Simulation summary

According to LAK on r2SCAN geometries, an O atom (bonded to 1 In and 2 Zn; 2.63 Å from the defect) at interstitial H (charge -1; as a hydroxyl; nearest metals In at 2.4 Å, In at 2.5 Å, Zn at 2.6 Å, Zn at 2.8 Å and Ga at 3.1 Å) in amorphous InGaZnO4 of low density (5.24 g/cm³) (remark: such values missed their lab check; a learned potential made the glass; metals trap two of the electrons, and in HSE06 such forms are almost never as stable as charge +1; includes a lasting rearrangement of the glass) has a quadrupole coupling C_Q of ¹⁷O of 4.94 MHz. According to RPBE at r2SCAN's lattice, Al on Si's site next to interstitial Cu in alpha-quartz SiO2 (P3221) (charge 0, C1 symmetry) has a mean distance from Al to 2 O neighbours (for the defect's Al) of 1.717 Å.